r2SCAN+D3(BJ)-ATM run on Mg₃SSe₂ [P3m1] finished: mh* (harmonic average over directions) = 0.857 m_e
LDA run on magnesium selenate [Pmn2₁] finished: mh* (harmonic average over directions) = 2.402 m_e
PBEsol run on Li₄NCl [R-3m], -1% isotropic strain within the (0001) plane (remark: doubtful) finished: mh* (harmonic average over directions) = 0.974 m_e
r2SCAN run on Sc₅InYN₇ [R3m] finished: mh* (harmonic average over directions) = 0.406 m_e
MGGAC run on Zn₂Pb₃Te₅ [I-4m2] finished: mh* (harmonic average over directions) = 0.505 m_e
LDA run on Sn3PtS4Se2Te2 [Cm] finished: mh* (harmonic average over directions) = 0.504 m_e
HSE06 run on SrH₄O₂Br₂ [C2/m] (remark: doubtful) finished: mh* (harmonic average over directions) = 2.397 m_e
HSE06 run on Al₂In₂PAsSb₂ [Cm] finished: mh* (harmonic average over directions) = 0.160 m_e, energy relative to the composition-weighted average of In₄PAsSb₂ and Al₄PAsSb₂ in their Cm forms = 11.91 meV per atom
HSE06 run on CuHg₂GaTe₃S [P1] finished: mh* (harmonic average over directions) = 0.132 m_e, energy relative to the composition-weighted average of CuHg₂GaTe₄ and CuHg₂GaS₄ in their I-4 forms = 19.70 meV per atom
mBEEF run on half-Heusler TiIrAs finished: mh* (harmonic average over directions) = 0.388 m_e
MS-B86bl run on CsHgInF₆ [P312] (remark: doubtful) finished: mh* (harmonic average over directions) = 8.063 m_e
OFR2 run on Se₅S₃ [P1] finished: mh* (harmonic average over directions) = 0.867 m_e